Calculated properties

We ran r²SCAN on AlMo3N5 in C2/m and found that its cell volume per atom is 10.2 Å³/atom. When RhSi3 in Cmce is calculated with r²SCAN, the cell volume per atom is 15.1 Å³/atom. When WCo3N5 in P31m is calculated with r²SCAN, the cell volume per atom is 9.8 Å³/atom. We ran r²SCAN on Ir2SnB in Pmmn and found that its cell volume per atom is 14.6 Å³/atom. When Cr3Zr2Si5 in P4/mnc is calculated with r²SCAN, the cell volume per atom is 14.5 Å³/atom. We ran r²SCAN on Al2RuFe in P4/mmm and found that its cell volume per atom is 13.1 Å³/atom. We ran r2SCAN+rVV10 on GaNi3As3 in Pm and found that its cell volume per atom is 15.1 Å³/atom. When MnSr3O5 in C2/c is calculated with r2SCAN+U, the cell volume per atom is 14.1 Å³/atom. We ran r²SCAN on SrP3 in C2/m and found that its cell volume per atom is 22.3 Å³/atom. When V2Ti3N5 in P63/mmc is calculated with GGA-PBEsol, the cell volume per atom is 9.0 Å³/atom. When CoPd2Sb in I4/mmm is calculated with r²SCAN, the cell volume per atom is 15.8 Å³/atom. We ran r²SCAN on BiIr5 in P21/m and found that its cell volume per atom is 18.8 Å³/atom. When GeMoO4 in P2/c is calculated with r²SCAN, the cell volume per atom is 10.0 Å³/atom. When Cu2V3 in Fmmm is calculated with r²SCAN, the cell volume per atom is 12.5 Å³/atom. We ran r²SCAN on Ti3C2 in P-3m1 and found that its cell volume per atom is 12.1 Å³/atom. We ran r²SCAN on Sr3Y2Si3 in Pnma and found that its cell volume per atom is 29.5 Å³/atom. When Ge13Si4 in Fd-3m (nonmagnetic calculation) is calculated with r²SCAN, the cell volume per atom is 25.4 Å³/atom. When CaCs2Cl4 in I4/mmm is calculated with r2SCAN0, the cell volume per atom is 35.6 Å³/atom. When Sc2SiTe5 in P-1 is calculated with r2SCAN+rVV10, the cell volume per atom is 30.5 Å³/atom. When Sc4YN5 in R-3m is calculated with r²SCAN, the cell volume per atom is 12.0 Å³/atom. When WV7O16 in Cm is calculated with r2SCAN+U, the cell volume per atom is 10.2 Å³/atom. When RuCu2S3 in P1 is calculated with r2SCAN+rVV10, the cell volume per atom is 14.6 Å³/atom. We ran r2SCAN+rVV10 on GaInPb2Te5 in Cm and found that its cell volume per atom is 34.5 Å³/atom. We ran r²SCAN on Nb2TaO5 in R-3m and found that its cell volume per atom is 12.4 Å³/atom. We ran r²SCAN on LiNa5B6O12 in P1 and found that its cell volume per atom is 8.3 Å³/atom. We ran r2SCAN+rVV10 on MoMg2Se3 in P-1 and found that its cell volume per atom is 20.6 Å³/atom. When Ba2C in C2/m is calculated with r²SCAN, the cell volume per atom is 39.8 Å³/atom. We ran r²SCAN on Sc3Ni8Zn5 in Pm-3m and found that its cell volume per atom is 12.9 Å³/atom. When KAl2TaO6 in Pna21 (no spin) is calculated with r²SCAN, the cell volume per atom is 12.8 Å³/atom. When FeLi2F4 in P4/mmm is calculated with r2SCANh, the cell volume per atom is 16.7 Å³/atom. We ran r2SCAN+rVV10 on FeY2S5 in P21/c and found that its cell volume per atom is 21.1 Å³/atom. We ran r2SCAN+rVV10 on SiAs4Te7 in P-3m1 and found that its cell volume per atom is 27.4 Å³/atom.